Q: What does r²SCAN+rVV10 give for SrTiF₅ (C2/c, #15)?
A: The largest spin moment on one atom is 0.757 μB.

Q: What does MACE-MPA-0 (machine-learned potential) give for Cd_{Pd} (site 1 of 2) in YPd₄Au₃ (Pmma, #51) (1-in-16 replacement)?
A: The substitution energy is 0.10 eV.

Task: estimate the hybrid DFT (HSE06) result for the (100) surface of Ba2Mg6In (C2/m) (10.6 Å film).
Answer: work function 2.72 eV

Task: estimate the rev-vdW-DF2 result for As_{Se} in Mo₂S₂SeTe (P3m1, #156) (1-in-4 replacement).
Answer: calculated widest gap near the Fermi level 0.214 eV and calculated gap between filled and empty levels 0.000 eV

Task: estimate the DFT (PBEsol) result for Ru_{Nb}⁰ in Y₃NbRu₄ (P4/mmm, #123) (pure-element reservoirs, 32-atom supercell).
Answer: formation energy 2.44 eV

Q: What does BEEF-vdW give for Pt_{Ti} in Ti₂InN (P6₃/mmc, #194) (1-in-16 replacement)?
A: The density of states within about 0.4 eV of the Fermi level is 0.504 states/eV per atom.

Q: What does SevenNet-l3i5 (machine-learned potential) give for the NaRhS₂(101̄0) surface (P3̄m1, #164) (9.3 Å thick layer)?
A: The surface energy is 0.55 J/m².

Task: estimate the DFT (r2SCAN) result for the InGa₂As₂Sb(100) surface (I4̄m2, #119) (8.4 Å thick layer).
Answer: electron affinity 4.00 eV

Task: estimate the DD-RSH-CAM result for V_{P}⁰ in K₂CuP (Cmcm, #63) (supercell of 32 atoms).
Answer: calculated widest gap near the Fermi level 0.771 eV, calculated gap between filled and empty levels 0.346 eV, net spin moment of the cell 1 μB and largest spin moment on one atom 0.042 μB

Q: What does DFT (r2SCAN) give for the MgY₂Ga₂(100) surface (P4/mbm, #127) (7.3 Å thick layer)?
A: The calculated band gap is 0.00 eV.

Task: estimate the DFT (LDA) result for ZrTeS₄ (C2/m, #12) (remark: doubtful: it includes the strain energy of another functional's geometry).
Answer: formation energy -0.85 eV per atom

Q: What does HSEsol give for the VCu₃O₆(100) surface (Cmc2₁, #36) (7.9 Å thick layer)?
A: The net magnetic moment is 0.20 μB per atom.

Task: estimate the r²SCAN+rVV10 result for a two-dimensional (2D) nanosheet of BaBi₂O₄ (R3̄m, #166) (1-layer).
Answer: hole mass (harmonic mean over directions) 0.856 m_e

Q: What does DFT (LDA) give for the YbCu₂Si₂(100) surface (I4/mmm, #139) (5.9 Å thick layer)?
A: The work function is 4.41 eV.

Q: What does hybrid DFT (HSE06) give for a two-dimensional (2D) nanosheet of Zr₂TaSe₆?
A: The work function is 5.03 eV.

Task: estimate the hybrid DFT (HSE06) result for Cuᵢ⁰ in InGaAl₂Sb₄ (Amm2, #38) (pure-element reservoirs, 32-atom supercell) (remark: doubtful: it includes the strain energy of another functional's geometry).
Answer: formation energy 1.63 eV